LDA predicts that SnGe4STe4 (space group Cm, monoclinic) has a mean electron effective mass of 0.16 electron masses.

MACE-MPA-0 (machine-learned potential) gives Ge4Bi3SbTe10 (space group Pm, monoclinic) a volume of 33 Å³ per atom.

LDA gives a neutral V-on-Si antisite (9-fold site) in VPt2Si3 (space group Pmc21) (24-atom cell, from the pure elements) a formation energy of 1.5 eV.

PBE predicts that Mg3P2 (magnesium phosphide) (space group Pn-3m, cubic) has a hole mass (harmonic mean over directions) of 0.634 m_e.